Computed values

crystal  symmetry  functional  result
Al₃W  No. 12  r2SCAN  states at the Fermi level per eV per atom of its element (W 5d) 0.059; states at the Fermi level per eV per atom of its element (Al 3p) 0.022
AuMgPd₂  No. 123  r2SCAN  unscreened plasma energy of free electrons 6.10 eV; least unscreened plasma energy over polarisations 5.82 eV; plasmonic quality −ε1/ε2 at 633 nm 0.19; sunlight absorbed by an opaque piece 38 %; daylight through a 10 nm film 23 %; width of hyperbolic range 0.00 eV
Cu₂InPd₃  No. 65  r2SCAN  mean Bader basin volume (Pd) 16.5 Å³; mean Bader basin volume (Cu) 11.5 Å³; mean Bader basin volume (In) 14.8 Å³
BMn  No. 141  r2SCAN  quadrupole coupling size (B) 0.079 MHz; highest NQR line (B) 0.044 MHz
Ag₂Cl₆CuMn  No. 146  r2SCAN+U+rVV10  energy of formation -0.88 eV per atom
Ba8CuAu3  R-3m  r2SCAN+rVV10  net spin moment (with spin-orbit coupling) 0.36 μB per formula unit
BrHSeU  No. 160  r2SCAN+rVV10  sizes of spin moments (with spin-orbit coupling, U) 1.55 μB; net spin moment (with spin-orbit coupling) 1.89 μB per formula unit
Po₄Ra₃Sr  No. 65  r2SCAN+rVV10 shifted to the HSE06 gap  refractive index at long wavelengths 2.47; electronic permittivity 6.09; refractive index at 589 nm 2.79; birefringence at long wavelengths 0.004; birefringence at 589 nm 0.010; onset of direct absorption at 1 per μm 2.33 eV
CuLa₃Se₇Sn  No. 173  r2SCAN with spin–orbit coupling  valence spin splitting 94 meV; valence spin splitting coefficient α 0.52 eV Å; conduction spin splitting 1 meV
CuIP₄Se₄  No. 64  r2SCAN+rVV10  electron mass (along a) 1.0 m_e; electron mass (along b) 1.7 m_e; electron mass (along c) 3.0 m_e
Ba₂InO₆Rh  No. 225  r2SCAN  bulk modulus 153 GPa
CdCeCl₆K  No. 163  r2SCAN+U  field gradient Vzz (Cl) 5.23 ×10²¹ V/m²; field gradient's asymmetry (Cl) 0.99; quadrupole coupling size (Cl) 10.3 MHz; highest NQR line (Cl) 5.96 MHz
Ag₄LaSn  No. 216  r2SCAN  volume 21.5 Å³ per atom
HfMnO₆Pt  No. 102  r2SCAN+U  electrons per atom (filled shells, O 2p) 4.9; band centre from the valence band top (filled shells, O 2p) -3.62 eV
GaK₆Na₃P₄  No. 194  HSE06  computed band gap 1.71 eV
Cs₂O₁₄P₄Pd₃  No. 36  r2SCAN  mean Bader charge (Cs) 0.93 e; mean Bader charge (Pd) 1.00 e; mean Bader charge (P) 3.85 e; mean Bader charge (O) -1.45 e
CsLiMnSe₂  No. 119  r2SCAN+rVV10  net moment 0.00 μB per atom
MgN2Cl2  C2/m  r2SCAN+rVV10  hole density of states mass 8.3 m_e; effective density of valence states at 300 K 6e+20 per cm³; distance to the next valence band 0.00 eV
Y2CoAl8  P4/mmm  r2SCAN  interband ε2 (0.5 eV) 26; interband ε2 (0.75 eV) 21; interband ε2 (1 eV) 28; interband ε2 (1.25 eV) 27; interband ε2 (1.5 eV) 24; interband ε2 (2 eV) 25
ordered HfSb₀.₅As₀.₅  No. 194  r2SCAN  absorption of a small sphere in water (400 to 700 nm) 13 μm²/μm³; absorption of a small sphere in water (700 to 1350 nm) 5.9 μm²/μm³
Ni₃PdSe₆  No. 146  r2SCAN  net moment 0.00 μB per atom
CoK₂S₂  No. 72  r2SCAN+rVV10  mean Bader charge (K) 0.80 e; mean Bader charge (Co) 0.83 e; mean Bader charge (S) -1.22 e
AgNi₄Ta  No. 216  r2SCAN  energy of formation -0.13 eV per atom
Au₂CuPd  No. 225  r2SCAN  nearest neighbours (Cu–Au) 2.72 Å; nearest neighbours (Pd–Au) 2.72 Å
Ga₅Ir₆Zn  No. 71  r2SCAN  interband ε2 (3 eV) 13; interband ε2 (5 eV) 6.8
B₂BaO₆Zn₂  No. 2  r2SCAN  electrons per atom (filled shells, Ba 5p) 5.9; band centre from the valence band top (filled shells, Ba 5p) -10.61 eV; electrons per atom (filled shells, Zn 3d) 9.9; band centre from the valence band top (filled shells, Zn 3d) -4.37 eV; electrons per atom (filled shells, B 2p) 1.1; band centre from the valence band top (filled shells, B 2p) -4.43 eV
Hf3Mn3Ge2Si  P-62m  r2SCAN  resistivity times mean free path along worst axis 58.1 ×10⁻¹⁶ Ω m²; spin polarisation of current 27 %
V6MoFe5  Immm  r2SCAN  volume 13.0 Å³ per atom
AuGe₃Te₄Y₈  No. 166  r2SCAN+rVV10  plasma frequency 1.94 eV; rms Fermi velocity 2.92 ×10⁵ m/s; resistivity times mean free path 40.1 ×10⁻¹⁶ Ω m²; lowest plasma frequency 1.81 eV; highest plasma frequency 2.17 eV; resistivity times mean free path along best axis 31.7 ×10⁻¹⁶ Ω m²
AlMn₃Ni₄  No. 139  r2SCAN  permittivity at 633 nm (ε1) -1.1; permittivity at 633 nm (ε2) 14
CuNi₃  No. 123  r2SCAN  interband ε2 (0.5 eV) 124; interband ε2 (0.75 eV) 81; interband ε2 (1 eV) 47; interband ε2 (1.25 eV) 38; interband ε2 (1.5 eV) 29; interband ε2 (2 eV) 19
AsGe₂Nb₅  No. 140  r2SCAN  energy of formation -0.56 eV per atom